{"compound": "anatase TiO₂:Ga,Mo (2 Ga and 1 Mo at Ti sites, 16-formula-unit cell)", "system": "lowest arrangement found, stress-free, space group P-4m2", "method": "r²SCAN+rVV10", "remark": "not checked against measurements", "shortest lattice constant [Å]": 3.769, "middle lattice constant [Å]": 3.769, "longest lattice constant [Å]": 9.612, "volume per formula unit [Å³]": 34.14, "largest displacement from an ideal site [Å]": 0.09}